Computed values

LDA gives Cu substituting for Sn in Pb2SnSe2Te in P3m1 (1 in 4) (remark: doubtful: it includes the strain energy of another functional's geometry) a substitution energy of 1.28 eV. LDA gives Al substituting for Ti in A15 Ti3Ir in Pm-3n (1 in 24) (remark: doubtful: it includes the strain energy of another functional's geometry) a substitution energy of -0.43 eV. r2SCAN predicts that a molybdenum-for-tantalum substitution (site 1 of 2) in Nb4Ta3 in I4/mmm (site fraction 1/15) has a substitution energy of -0.29 eV. optB88-vdW gives a tin-for-arsenic substitution in AlAs in P4_2/mnm (site fraction 1/16) (remark: doubtful: it includes the strain energy of another functional's geometry) a substitution energy of 2.28 eV. PBEsol gives an aluminum-for-arsenic substitution (4-fold site) in As2CuY in C2/m (site fraction 1/16) (remark: doubtful: the cells may differ in a second way, such as a distortion that only some of them made, so their differences needn't come from the stated change) a substitution energy of 1.93 eV. PET-OMat-S+D3(BJ) (machine-learned potential) gives an aluminum-for-tin substitution in Hf2SSe5Sn in P3m1 (site fraction 1/4) a substitution energy of -0.56 eV. HSE06 gives a chromium-for-germanium substitution in Ge2Hf3 in P4/mbm (site fraction 1/12) (remark: doubtful: it includes the strain energy of another functional's geometry) a substitution energy of 4.06 eV. r2SCAN gives Sb substituting for Te (next to 3 Hg and 1 Zn) in Hg2Zn2S3Te in Pm (1 in 4) a substitution energy of 0.87 eV. PET-OMat-S (machine-learned potential) gives an iodine-for-tellurium substitution in Be2CuGaTe4 in I-42m (site fraction 1/16) a substitution energy of 0.87 eV. r2SCAN+rVV10 gives Mn substituting for Cu in TiCu3 in P63/mmc (1 in 18) a substitution energy of 0.01 eV. PBEsol gives an indium-for-aluminum substitution in AgAl in Fd-3m (site fraction 1/16) a substitution energy of 0.37 eV. HSE06 predicts that Y substituting for Zr in Be17Zr2 in R-3m (1 in 4) (remark: doubtful: it includes the strain energy of another functional's geometry) has a substitution energy of 1.06 eV. PET-OMat-S (machine-learned potential) predicts that a silver-for-vanadium substitution in TaV2 Laves phase in Fd-3m (site fraction 1/16) has a substitution energy of 1.42 eV. PBEsol predicts that a silicon-for-aluminum substitution in AlLaNi in P2_1/c (site fraction 1/8) has a substitution energy of -0.80 eV. HSE06 gives a rhenium-for-molybdenum substitution (site 2 of 3) in Mo6NbV in P4/mmm (site fraction 1/24) a substitution energy of -0.40 eV. BEEF-vdW gives a tellurium-for-antimony substitution (site 5 of 7) in Ga5In2Sb7 in P1 (site fraction 1/14) (remark: doubtful) a substitution energy of -0.03 eV.